Ta5W4Mo (space group P4/mmm), under uniaxial strain of +3% in the [110] direction by EAM (force field) → volume per atom 17.0 A^3/atom
CeCuIn2 (space group Cmcm) by DFT (PBEsol) → volume per atom 21.6 A^3/atom
Ta3Cu5 (space group P4/mmm), +1.6% biaxial strain in the (001) plane by MACE-MPA-0 (machine-learned potential) → volume per atom 14.4 A^3/atom
AlGa3P2As2 (space group R3m) by DFT (PBEsol) → volume per atom 21.4 A^3/atom
CuAuLi8 (space group I41/a), +0.5% biaxial strain in the (001) plane by optPBE-vdW → volume per atom 16.2 A^3/atom
HfSn2S4Se2 (space group Cm) by r2SCAN+D3(BJ) → volume per atom 24.1 A^3/atom
InLaS2 (space group R-3m) by DFT (r2SCAN) → volume per atom 27.6 A^3/atom
Ti2Co3Ni2Al3 (space group P4mm), at 4 GPa by DFT (PBEsol) → volume per atom 11.7 A^3/atom